NiSc₂RuTe₂ (nickel scandium ruthenium telluride) (I4̄2d, tetragonal) by r²SCAN+rVV10 → theoretical density 7.16 g/cm³, energy relative to competing phases 91 meV atom⁻¹, cohesive energy 5.03 eV/atom
MgAl₂Si₂ (magnesium aluminum silicide) (P3̄m1, trigonal) by r²SCAN → theoretical density 2.35 g/cm³, energy relative to competing phases 39 meV atom⁻¹, cohesive energy 3.67 eV/atom, density of states at the Fermi level 0.13 per eV per atom
ClH₂NZn (Pna2₁, orthorhombic) by r²SCAN → theoretical density 2.93 g/cm³, cohesive energy 3.17 eV/atom
AgInTe2 (R3m) by r²SCAN → theoretical density 5.77 g/cm³, energy relative to competing phases 64 meV atom⁻¹, density of states at the Fermi level 0.14 per eV per atom; vs experimental value: AgInTe2 (chalcopyrite, I-42d): density = 6.12 g/cm³ (X-ray)
AlOs2O6 (P42/mnm) by r²SCAN → theoretical density 9.32 g/cm³, cohesive energy 5.77 eV/atom, density of states at the Fermi level 0.308 per eV per atom
intermetallic Fe₅Ni₃ (Cmmm, orthorhombic) by r²SCAN → theoretical density 8.26 g/cm³, energy relative to competing phases 37 meV atom⁻¹, cohesive energy 4.71 eV/atom, density of states at the Fermi level 0.65 per eV per atom
La2Cu2O5 (Pnma) by r²SCAN+U → theoretical density 6.74 g/cm³, energy relative to competing phases 71 meV atom⁻¹
CNTa₂ (P4/mmm, tetragonal) by r²SCAN → theoretical density 14.83 g/cm³, energy relative to competing phases 178 meV atom⁻¹, cohesive energy 7.92 eV/atom, density of states at the Fermi level 0.36 per eV per atom
Mg₂RuH₄ (magnesium ruthenium hydride) (Cmcm, orthorhombic) by r²SCAN → theoretical density 3.67 g/cm³, energy relative to competing phases -37 meV atom⁻¹, cohesive energy 3.12 eV/atom
intermetallic ZrTi₂Nb₂In (P4mm, tetragonal) by r²SCAN → theoretical density 6.99 g/cm³, energy relative to competing phases 78 meV atom⁻¹, cohesive energy 5.13 eV/atom, density of states at the Fermi level 0.95 per eV per atom
Ge₂SSe (P2₁/m, monoclinic) by optB86b-vdW → theoretical density 4.83 g/cm³, energy relative to competing phases 9 meV atom⁻¹
In3GaSeS3 (P21/m) by r²SCAN+rVV10 → theoretical density 5.15 g/cm³, cohesive energy 3.54 eV/atom
MgTi2N3 (P-3m1) by r²SCAN → theoretical density 4.65 g/cm³, energy relative to competing phases 0 meV atom⁻¹, cohesive energy 5.94 eV/atom, density of states at the Fermi level 0.25 per eV per atom
CrMnSi₄ (chromium manganese silicide) (Cmmm, orthorhombic) by r²SCAN → theoretical density 5.24 g/cm³, energy relative to competing phases 52 meV atom⁻¹, cohesive energy 4.43 eV/atom, density of states at the Fermi level 0.08 per eV per atom
Cu₂VTe₂ (copper vanadium telluride) (R3̄m, rhombohedral) by r²SCAN+rVV10 → theoretical density 7.11 g/cm³, energy relative to competing phases 71 meV atom⁻¹, cohesive energy 3.90 eV/atom
Pr₄BiPdTe₃ (praseodymium bismuth palladium telluride) (R3m, rhombohedral) by r²SCAN+rVV10 → theoretical density 7.53 g/cm³, energy relative to competing phases 62 meV atom⁻¹, density of states at the Fermi level 0.46 per eV per atom
AgAuIn₂S₄ (silver gold indium sulfide) (I4̄, tetragonal) by r²SCAN → theoretical density 5.64 g/cm³, energy relative to competing phases 73 meV atom⁻¹, cohesive energy 3.35 eV/atom
I₂TeY₂ (R3̄m, rhombohedral) by r²SCAN+rVV10 → theoretical density 5.44 g/cm³, energy relative to competing phases 13 meV atom⁻¹, cohesive energy 4.31 eV/atom, density of states at the Fermi level 0.45 per eV per atom
BaPbLa2Ga2O8 (P2/m) by r²SCAN → theoretical density 7.55 g/cm³, energy relative to competing phases 114 meV atom⁻¹, cohesive energy 5.56 eV/atom
Bi₂O₂S (Pnnm, orthorhombic) by r²SCAN+rVV10 → theoretical density 9.09 g/cm³, energy relative to competing phases -45 meV atom⁻¹, cohesive energy 3.89 eV/atom
InNS₃Zn₃ (R3m, rhombohedral) by r²SCAN+rVV10 → theoretical density 4.79 g/cm³, energy relative to competing phases 37 meV atom⁻¹, cohesive energy 3.45 eV/atom
Mg₂NbB₆ (magnesium niobium boride) (P6/mmm, hexagonal) by r²SCAN → theoretical density 4.09 g/cm³, energy relative to competing phases -12 meV atom⁻¹, cohesive energy 5.64 eV/atom, density of states at the Fermi level 0.16 per eV per atom
intermetallic Cs₃InBi₂ (Ibam, orthorhombic) by r²SCAN+rVV10 → theoretical density 5.33 g/cm³, cohesive energy 2.21 eV/atom
BBe₂CuSe₄ (I4̄2m, tetragonal) by r²SCAN → theoretical density 4.97 g/cm³, energy relative to competing phases 26 meV atom⁻¹, cohesive energy 4.03 eV/atom